| compound | system | functional | remark | reaction energy ΔE for V_O (charge 0) + ½Cl2 → filled site (charge +1) with EF at the conduction band minimum (negative if favourable) [eV] | reaction energy ΔE for V_O (charge +2) + ½Cl2 → filled site (charge +1) with EF at the conduction band minimum (negative if favourable) [eV] |
|---|---|---|---|---|---|
| amorphous InGaZnO4 (quenching rate = 270 K/ps) with one O atom replaced by Cl | fourfold-coordinated O site, originally 1.87 Å from Ga, 2.03 and 2.05 Å from two Zn, 2.26 Å from In | HISS | a learned potential made the glass; not checked against measurements; one site in one model; includes a lasting rearrangement of the glass | -1.55 | -1.81 |